DFT results

1. beta-Si3N4 (P63/m), vacancy of Si next to interstitial O, charge -3, spin 1/2, about Cs symmetry, nucleus: N with 2 Si at 1.61 to 1.62 Å, 2.71 Å from the atom with the most spin, mean of 2 alike: DD-PBE0 on HSE06 geometries isotropic part of the nitrogen-14 hyperfine tensor 1.91 MHz, ¹⁴N anisotropic hyperfine constant b (A∥ = a + 2b) 0.93 MHz, C_Q(¹⁴N) 1.06 MHz, spin-up minus spin-down electron count in the atom's Voronoi cell 0.013 electrons